Simulation summary

| Formula | Symmetry | System | Functional | Computed largest E_g near the Fermi energy [eV] | Computed E_LUMO − E_HOMO [eV] |
|---|---|---|---|---|---|
| TlGaO2 | C2/m | Ge substituting for Ga, 1 in 6 | hybrid DFT (HSE06) | 1.811 | 0.000 |